| compound | symmetry | case | method | lowest optical phonon frequency at Γ (imaginary shown as negative) [cm⁻¹] |
|---|---|---|---|---|
| CsNbSe3 | Pm-3m | - | vdW-DF-cx | 57.36 |
| ordered Ga0.5Al1.5O3 | R3 | +0.75% biaxial strain in the (0001) plane | MACE-MPA-0 (machine-learned potential) | 206.3 |